When TiCu (P-6m2) is calculated with PBEsol, the lattice constant a is 2.649 angstrom, the c-axis length is 4.527 angstrom, the D_calc is 6.725 g/cc, the average nearest-neighbor distance is 2.649 angstrom and the minimum pair distance r_min around Cu sites is 2.649 angstrom. Experiment gives TiCu (amorphous) a density of 6.25 g/cm³. When Ge2BiSbTe5 (Cm) (-2.25% biaxial strain in the (001) plane) is calculated with r2SCAN, the lattice constant a is 13.37 angstrom, the unit-cell edge length b is 5.991 angstrom, the c-axis length is 9.560 angstrom, the D_calc is 6.475 g/cc, the average nearest-neighbor distance is 2.802 angstrom and the min. Ge–1NN distance is 2.720 angstrom.